DFT results

formula; symmetry; case; method; result
C17H15ClN2O5; P-1; -; r²SCAN+rVV10; electron effective mass m* along a direction tilted 9° from the reciprocal axis b* 42 m_e
K6SI2Cl2; C2/m; -; r²SCAN+rVV10; "m_e* (8° from [100]) 0.51 m_e; electron effective mass along the b axis 0.52 m_e; effective electron mass at 8° to the ab-plane normal 0.60 m_e"
Sc2MoC2; C2/c; -; DFT-r2SCAN; "R(450 nm) 38 %; R(550 nm) 33 %; R(633 nm) 41 %; R(650 nm) 44 %"
Ag2GeSiS4; Pmn21; -; r²SCAN shifted to the HSE06 gap; "refractive index for 589 nm light polarised parallel to the a-axis 3.20; refractive index n_b at 589 nm 2.59; refractive index for 589 nm light polarised parallel to the c-axis 2.73"
Ba2Pd2Ag15; R-3m; -; DFT-r2SCAN; "shortest Ag–Ag bond length 2.75 Å; shortest Pd–Pd bond length 2.75 Å; shortest Ba–Pd distance 3.30 Å"
ZrZnGe; I4/mmm; -; DFT-r2SCAN; "Re(ε) at 633 nm 4.9; imaginary part of the relative permittivity at 633 nm 17"
Ag2PdSn; F-43m; Mössbauer signal from 119Sn nuclei; DFT-r2SCAN; "isomer shift (IS) at the Sn site relative to CaSnO3 or SnO2 1.76 mm/s; quadrupole splitting ΔE_Q of Sn 0.00 mm/s"
Cs2TcP2; Ibam; -; r²SCAN+rVV10; "magnitude of e²qQ/h at the Tc site 23.1 MHz; max. NQR freq. (Tc) 3.83 MHz; EFG V_zz (P) -4.99 ×10²¹ V/m²; EFG asymmetry (P) 0.54"
Ra2ZnBi2; Ibam; -; r²SCAN+rVV10; "shortest Zn–Bi distance 2.86 Å; shortest Ra–Zn distance 3.50 Å"
LaBS3O12; C2/c; -; DFT-r2SCAN; "mean atoms-in-molecules (AIM) charge on La 2.43 e; mean atoms-in-molecules (AIM) charge on B 2.46 e; mean atoms-in-molecules (AIM) charge on S 4.12 e; mean atoms-in-molecules (AIM) charge on O -1.44 e"
ZnNi3B4O10; P1; -; r²SCAN+U; "elastic modulus c24 15.2 GPa; elastic modulus c25 10.9 GPa; elastic modulus c26 -41.9 GPa; elastic modulus c34 26.7 GPa; elastic modulus c35 30.7 GPa; elastic modulus c36 5.6 GPa"
beta-PtI2; -; -; r²SCAN+rVV10; "mean atoms-in-molecules (AIM) charge on Pt -0.06 e; mean atoms-in-molecules (AIM) charge on I 0.03 e"
Tl2Pb2US6; C2/m; -; DFT-HSE06; theoretical band-gap energy 2.11 eV
Sc3HfZr4; Pmm2; -; DFT-r2SCAN; bulk resistivity times mean free path along the axis where the product is largest 25.8 ×10⁻¹⁶ Ω m²
Be3Mn4Ge3O12Se; P-43n; -; r²SCAN+U; spacing between the uppermost valence band and the next one of like spin 0.00 eV
Rb2NpS3; C2/m; -; r²SCAN+rVV10; average electron effective mass 16.00 m_e
SrZn11; I41/amd; -; DFT-r2SCAN; "shear modulus μ 58.3 GPa; E-modulus 141 GPa; Poisson ratio 0.21; crystal density 7.02 g/cm^3; hydrostatic bulk modulus 81.6 GPa; A_U 0.01"
ScPtAl; Pnma; -; DFT-r2SCAN; "free-carrier plasma frequency 3.73 eV; Fermi-surface rms average of v_F 4.62 ×10⁵ m/s; electrical resistivity times electron MFP 17.8 ×10⁻¹⁶ Ω m²; ω_p,min 2.84 eV; maximum plasma frequency 4.21 eV; electrical resistivity times electron mean free path (ρ·λ) for transport along the best axis 14.9 ×10⁻¹⁶ Ω m²"
SrCdSi; P63/mmc; -; DFT-r2SCAN; "shortest Cd–Si distance 2.63 Å; shortest Sr–Cd distance 3.44 Å"
Sr2CaO3; Fddd; -; DFT-r2SCAN; average electron effective mass 0.54 m_e
RbZn2(BO3)Cl2; R32; -; DFT-r2SCAN; "n(O 2p) per atom summed over filled states 5.2; occupied O 2p band center relative to the valence band maximum -3.03 eV; n(Cl 3p) per atom summed over filled states 5.7; occupied Cl 3p band center relative to the valence band maximum -1.33 eV"
Hf6FeSb2; P-62m; -; DFT-r2SCAN; N(E_F) 0.54 per eV per atom
Ta2PtS5; Cmcm; -; DFT-HSE06; theoretical band-gap energy 0.40 eV
YNiPb; Pnma; -; DFT-r2SCAN; "interband ε_2 at 3 eV 13; interband ε_2 at 5 eV 9.0"